Compound & Space group & System & Theory & Theoretical band gap [eV] & lab value \\
\hline
Ru2Rh & R32 & - & GGA-PBEsol & 0.0 & - \\
GaAlAs2 & P21/m & on the lattice of GaAlP2 & HSE & 0.7 & - \\
CaAl2GaSi & I4mm & - & HSE & 0.0 & - \\
Hg3Ga3SbAs2Te3 & Cm & - & HSE & 0.0 & - \\
In5B2AsSb6 & R3m & - & HSE03 & 0.0 & - \\
In4Ga2P3As3 & P3m1 & at 1 GPa & r²SCAN & 0.5 & - \\
Cs2MgH4 & I4/mmm & +2.4% biaxial strain in the (100) plane, other dimensions held & HISS & 4.3 & - \\
MgCd2Hg2Te5 & I-4m2 & - & vdW-DF3-opt2 & 0.2 & - \\
CaAgSiGe2 & I4mm & - & MS2 & 0.0 & - \\
Mg4Cd2TeSe5 & P1 & -2% uniaxial strain along [001] & r²SCAN & 2.2 & - \\
TaAl2 & P4/nmm & - & HSE & 0.0 & - \\
TiPtZn & P4mm & - & HISS & 0.0 & - \\
GeS2 & Pna21 & on the lattice of SiS2 & LDA & 2.0 & unstrained GeS2 (phase not stated): band gap = 3.4 eV \\
Ru2Al3 & I4/mmm & -1.5% biaxial strain in the (110) plane & AM05 & 0.0 & - \\
Ga2BP3 & Cmc21 & +1.5% uniaxial strain along [010], other dimensions held & LC-ωPBE & 6.1 & - \\
Mg2NBr & R-3m & - & optB88-vdW & 2.3 & - \\
TiCu2Al & Fm-3m & +1.5% uniaxial strain along [110] & HISS & 0.0 & - \\
In4SeS3 & Cm & +1% biaxial strain in the (100) plane & PBEsol+D3 & 0.4 & - \\
CsRbK2OI2 & I4mm & - & HSE & 2.5 & - \\
GaAl2AsBi2 & P3m1 & - & mTASK & 0.0 & - \\
LiAgZnIn & F-43m & on the lattice of PdAgZnIn & HSE12 & 0.0 & - \\
Hf3TiN4Br4 & Pm & - & LDA & 1.3 & - \\
CdB2SiO6 & R-3 & - & GGA-PBEsol & 4.2 & - \\
Ba2SnGe & C2 & - & HISS & 0.0 & - \\
SrLaRu2Sn2 & P4mm & - & LDA & 0.0 & - \\
Fe3In & Pm-3m & - & optB86b-vdW & 0.0 & - \\
Pt2CuAl & Fm-3m & - & LDA & 0.0 & - \\
Bi5SbWO12 & P1 & +3% biaxial strain in the (010) plane & TPSS & 2.4 & - \\
BaSr3S4 & P4/mmm & - & evGW@r2SCAN & 4.5 & - \\
Hf2Ti2CN3 & P-3m1 & - & HSE03 & 0.0 & - \\
vacancy-ordered double perovskite Cs2SnBr6 & - & - & GW (G₀W₀@r2SCAN) & 3.7 & - \\
Ti3Mo3C4N2 & P4mm & on the lattice of Ti3Ta3C4N2 & LDA & 0.0 & - \\